Task: estimate the a dielectric-dependent hybrid + spin-orbit coupling result for the NaTaO₃–K₀.₅Ag₀.₅NbO₃ heterointerface grown on K₀.₅Ag₀.₅NbO₃(001) (remark: this method failed a lab check: barrier for electrons).
Answer: barrier height for electrons going from the first layer to the second layer -0.942 eV